* Ir4Sr2GeSb3 in #115: r2SCAN meta-GGA (remark: doubtful: the average over energy may be far from the value at the Fermi level itself, and can even change the other way) density of states within about 0.4 eV of the Fermi energy 0.498 states/eV per atom
* CuAuMg4 in #97, silver dopant on a copper site, 1 in 4: DFT-LDA density of states within about 0.4 eV of the Fermi energy 0.360 states/eV per atom
* LaSrO4 in #8, (0 1 0) surface, 4.1 Å film: r²SCAN+D3(BJ)-ATM vacuum work function 4.55 eV
* KTe in P63/mmc: RS-DDH computed largest energy gap near the Fermi level 2.048 eV, computed energy of the lowest unoccupied state relative to the highest occupied state 2.048 eV
* ZnCdSeTe in #24, neutral tellurium-site vacancy (site 1 of 2), 32-atom cell, from the pure elements: HSE06 hybrid DFT ΔEf 3.09 eV
* Ge8Si5C3 in #8, neutral germanium antisite on the carbon site (site 1 of 3), 48-atom cell: HSE06 hybrid DFT density of states within about 0.4 eV of the Fermi energy 0.045 states/eV per atom
* Sn3Mg in #139: GGA-PBEsol density of states within about 0.4 eV of the Fermi energy 0.503 states/eV per atom
* Y3PSb2 in #139, (1 0 0) surface, 6.3 Å film: WC (remark: doubtful: it includes the strain energy of another functional's geometry) γ_surf 1.33 J/m²
* FeSrBa2O6 in #87, (1 0 0) surface, 11.8 Å film: HSE06 hybrid DFT ionization potential 4.40 eV
* Ti3CoAl8 in P2/m, neutral Al vacancy (site 3 of 5), 24-atom cell, from the pure elements: r2SCAN meta-GGA ΔEf 2.05 eV
* Ag6Rh2Sc7Mg in #107: OFR2 (remark: doubtful: it includes the strain energy of another functional's geometry) Sc4RhAg3–Mg4RhAg3 mixing energy (P4/mmm endmembers as reference) 5.198 meV/atom
* MgCN2 in I-42d, B substituting for C, 1 in 8: DFT-LDA computed largest energy gap near the Fermi level 3.476 eV, computed energy of the lowest unoccupied state relative to the highest occupied state 0.076 eV